DFT results

Task: estimate the DFT-r2SCAN result for the (1 1 0) surface plane of ZnNi2Mo (space group P4/mmm) (d_slab = 5.6 Å).
Answer: avg. NN distance r_NN 2.493 Å, height difference between the highest and lowest nuclei in the film 3.966 Å and separation of the closest pair of atoms 2.437 Å

Q: What does DFT-r2SCAN give for GaPTe2Se2 (space group P1) (remark: doubtful)?
A: The direction-averaged hole mass m_h (harmonic mean) is 0.693 m₀.